bare NiAl(110), F atom (bonded to Al and Ni of the surface; one of 2 alike) of reacted SF4 (split into S (on Al and Ni), 2 × F (on Al and Ni) and 2 × F (on Al)), coverage 1.08 per nm² by r2SCAN+rVV10 (remark: other products may be lower) -> r(F_ads–Al_surf) 1.73 angstrom, r(F_ads–Ni_surf) 2.16 angstrom, z coordinate relative to the highest non-hydrogen atom of the slab without adsorbate 1.4 angstrom
surface reaction CCCHCHCC_ads → CCHCHCC_ads + C_ads over Mo(111) by harmonic transition-state theory on rev-vdW-DF2 (remark: this method missed its lab check on barriers) -> decadic logarithm of the forward rate coefficient in s⁻¹ at 200 °C 1.2, decadic logarithm of the forward rate coefficient in s⁻¹ at 300 °C 3.3, decadic logarithm of the forward rate coefficient in s⁻¹ at 400 °C 4.8, log10 of the reverse reaction rate per site in s⁻¹ at unit coverages and 300 °C 8.5